DFT results

formula, symmetry, system, measured, theory, theoretical band-gap energy [eV]
ordered Sc0.75In0.25N, #65, -2% uniaxial deformation along [001], -, HSEsol, 1.73
ordered CuIn0.75Ga0.25O2, #164, -, -, PW91, 0.41
hafnium zirconium tantalum nitride Hf2Zr3TaN6, #156, -, -, WC, 0.00
Ge2BiSbSe5, #160, -1% isotropic strain within the (0001) plane, -, GGA-PBEsol, 0.00
CaMgAsI, #25, +1% isotropic strain within the (001) plane, -, GW (G0W0 from PBE), 2.03
GaAlAsSb, R3m, -, -, GW (G0W0 from PBE), 0.96
magnesium hafnium titanium oxide MgHfTiO5, #38, -, -, PBE0+D3(BJ), 5.58
ordered Sn0.25Si0.75O2, #12, +2% isotropic strain within the (010) plane, -, GLLB-SC, 5.76
Zn6SeTe5, #156, +1% uniaxial deformation along [1-100], -, GGA-PBEsol, 0.64
HfSiO4, #187, -2% isotropic strain within the (10-10) plane, unstrained HfSiO4 (amorphous): band gap = 6.0 eV, HSEsol, 6.34
monoclinic InSe, -, -, InSe (phase not stated): band gap = 1.32 eV (0 K), GW (G0W0 from PBE), 1.57
Hf3SiO8, Cmmm, Pmmn order, -, mBJ, 4.64